Calculated properties

Within r2SCAN+SOC, the (010) Ti$_2$VSi$_2$Ge surface [Cmmm, #65] (12.8 Å slab) is found to have a density of states within about 0.2 eV of the Fermi energy of 0.571 states/eV per atom.
Within MGGAC, the (001) facet of barium silver germanide (Ba$_4$AgGe) [C2/c, #15] (12.3 Å slab) is found to have a density of states within about 0.2 eV of the Fermi energy of 0.919 states/eV per atom.
Within DFT (r2SCAN), the (11-20) surface of GeSi3C [R-3m] (7.2 Å film) is found to have a density of states within about 0.2 eV of the Fermi energy of 0.238 states/eV per atom.
The (11-20) surface of Pt2Ga2Al [P-3m1] (12.7 Å film) was studied in HSE12, where its density of states within about 0.2 eV of the Fermi energy equals 0.242 states/eV per atom.
The (001) surface of BaAg4As2 [P42/mnm] (10.7 Å film) was studied in DFT-PBEsol, where its density of states within about 0.2 eV of the Fermi energy equals 0.230 states/eV per atom.
Within BEEF-vdW, RuCuAl$_2$ intermetallic [Fm$\bar{3}$m, #225] is found to have a density of states within about 0.2 eV of the Fermi energy of 0.404 states/eV per atom and a ⟨v$_F$⟩ of 6.823 10⁵ m/s.
Within r2SCAN+rVV10, PdCd [P4/mmm] is found to have a density of states within about 0.2 eV of the Fermi energy of 0.245 states/eV per atom and a ⟨v$_F$⟩ of 11.25 10⁵ m/s.
Within OFR2, a (100) thin film of VRh$_2$ intermetallic (approximately 10 Å thick) is found to have a density of states within about 0.2 eV of the Fermi energy of 1.028 states/eV per atom.
The (100) facet of Nb$_8$Au intermetallic [I4/mmm, #139] (14.5 Å slab) was studied in optB88-vdW, where its density of states within about 0.2 eV of the Fermi energy equals 1.129 states/eV per atom.
The (11$\bar{2}$0) facet of barium cobalt fluoride (BaCoF$_6$) [R$\bar{3}$m, #166] (10.9 Å slab) was studied in DFT-PBEsol, where its density of states within about 0.2 eV of the Fermi energy equals 0.863 states/eV per atom, its degree of spin polarisation around E$_F$ equals -99.96 % and its max. atomic spin moment m$_s$ equals 0.805 Bohr magnetons.
The (001) facet of niobium oxide (NbO$_2$) [P2$_1$/c, #14] (7.6 Å slab) was studied in DFT-PBEsol, where its density of states within about 0.2 eV of the Fermi energy equals 0.390 states/eV per atom.
The (001) surface of AgAl [Fd-3m] (8.0 Å film) was studied in DFT-PBEsol, where its density of states within about 0.2 eV of the Fermi energy equals 0.454 states/eV per atom.
The (100) facet of nickel sulfide (NiS$_2$) [Pnnm, #58] (9.0 Å slab) was studied in SOGGA, where its density of states within about 0.2 eV of the Fermi energy equals 0.752 states/eV per atom.
Within rVV10+SOC, the (10$\bar{1}$0) facet of Mg$_2$Tl intermetallic [P$\bar{6}$2m, #189] (21.1 Å slab) is found to have a density of states within about 0.2 eV of the Fermi energy of 0.392 states/eV per atom.
The (001) surface of Rh2Pt3 [I4/mmm] (9.7 Å film) was studied in vdW-DF2, where its density of states within about 0.2 eV of the Fermi energy equals 1.884 states/eV per atom.
A (010) thin film of Sc$_6$Au$_5$Ag intermetallic (film thickness ~7 Å, {110}-oriented with respect to the parent cubic axes) was studied in DFT-PBEsol, where its density of states within about 0.2 eV of the Fermi energy equals 1.063 states/eV per atom.
Within r2SCAN+SOC, zirconium niobium nitride (ZrNb$_2$N) [P4/nmm, #129] is found to have a density of states within about 0.2 eV of the Fermi energy of 0.675 states/eV per atom.
A (11$\bar{2}$0) thin film of magnesium yttrium arsenide (Mg$_2$YAs$_2$) (thickness t ≈ 11 Å (ordered-cell indices), Cd substitution at the outermost Mg sites) was studied in DFT (LDA), where its density of states within about 0.2 eV of the Fermi energy equals 0.309 states/eV per atom.
Within DFT (r2SCAN), the (001) facet of ZrPtGa$_2$ intermetallic [Pnma, #62] (4.9 Å slab) is found to have a density of states within about 0.2 eV of the Fermi energy of 0.523 states/eV per atom.
Within rMS-RPBEl, the (100) facet of MgTiIrPt intermetallic [I$\bar{4}$m2, #119] (4.1 Å slab) is found to have a density of states within about 0.2 eV of the Fermi energy of 0.626 states/eV per atom.
A (010) film of YPt2In (about 9 Å thick (on the ordered crystal's own axes), with Cd for the outermost In) was studied in DFT-PBEsol, where its density of states within about 0.2 eV of the Fermi energy equals 0.535 states/eV per atom.
Within hybrid DFT (HSE06), the (100) facet of LaNiRhSn$_2$ intermetallic [P4/nmm, #129] (6.6 Å slab) is found to have a density of states within about 0.2 eV of the Fermi energy of 0.653 states/eV per atom.
Within HISS, the (10$\bar{1}$0) facet of Pd$_2$NiAu intermetallic [R$\bar{3}$m, #166] (4.0 Å slab) is found to have a density of states within about 0.2 eV of the Fermi energy of 0.292 states/eV per atom, a degree of spin polarisation around E$_F$ of -7.46 % and a max. atomic spin moment m$_s$ of 1.565 Bohr magnetons.
Within DFT-PBEsol, the (010) surface of Ca2N2I [C2/c] (4.1 Å film) is found to have a density of states within about 0.2 eV of the Fermi energy of 0.481 states/eV per atom.
The (101) facet of BaMgAu intermetallic [P4/nmm, #129] (7.9 Å slab) was studied in r2SCAN+SOC, where its density of states within about 0.2 eV of the Fermi energy equals 0.666 states/eV per atom.
Within DFT (r2SCAN), the (110) facet of Mg$_3$Sc$_4$Ru intermetallic [P4/mmm, #123] (6.8 Å slab) is found to have a density of states within about 0.2 eV of the Fermi energy of 1.081 states/eV per atom.
Within DFT (r2SCAN), the (001) facet of V$_6$Mo$_2$Mn intermetallic [C2/m, #12] (12.6 Å slab) is found to have a density of states within about 0.2 eV of the Fermi energy of 1.021 states/eV per atom.
SrMgPt$_2$Zn intermetallic [I$\bar{4}$m2, #119] was studied in DFT (LDA), where its density of states within about 0.2 eV of the Fermi energy equals 0.359 states/eV per atom.
The (001) facet of TaNb$_2$ intermetallic [I4/mmm, #139] (19.7 Å slab) was studied in MS-PBEl, where its density of states within about 0.2 eV of the Fermi energy equals 1.247 states/eV per atom.
The (100) surface of Co5Cu2 [Immm] (3.7 Å film) was studied in DFT-PBEsol, where its density of states within about 0.2 eV of the Fermi energy equals 1.358 states/eV per atom, its degree of spin polarisation around E$_F$ equals -71.44 % and its max. atomic spin moment m$_s$ equals 1.903 Bohr magnetons.
Within DFT (r2SCAN), the (101) surface of Ti4VGe3 [I4/mcm] (6.6 Å film) is found to have a density of states within about 0.2 eV of the Fermi energy of 0.986 states/eV per atom.
The (010) facet of indium vanadium oxide (In$_2$VO$_5$) [Cmcm, #63] (10.7 Å slab) was studied in DFT-PBEsol, where its density of states within about 0.2 eV of the Fermi energy equals 0.314 states/eV per atom, its degree of spin polarisation around E$_F$ equals 29.72 % and its max. atomic spin moment m$_s$ equals 0.786 Bohr magnetons.